DFT results

[r²SCAN] Bi6IrO12 (11-20) surface (R-3, No. 148): VBM depth below vacuum = 4.6 eV
[r²SCAN] MgThN2 (R-3m), (10-14) surface: VBM depth below vacuum = 3.1 eV
[r²SCAN] HgSiI2F6 (1-10) surface (P-1, No. 2): VBM depth below vacuum = 7.8 eV
[r²SCAN] RbLi(NO3)2 (10-1) surface (P21, No. 4): VBM depth below vacuum = 7.0 eV
[r²SCAN+rVV10] HgZn4Se5 (100) surface (P21, No. 4): VBM depth below vacuum = 5.9 eV
[r²SCAN] NaBaPoBr (102) surface (P4/nmm, No. 129): VBM depth below vacuum = 4.4 eV
[r²SCAN] CuHg(SeO3)2 (P21/c), (100) surface: VBM depth below vacuum = 6.4 eV
[r²SCAN] Cs4Au4InBi (100) surface (I-4, No. 82): VBM depth below vacuum = 1.7 eV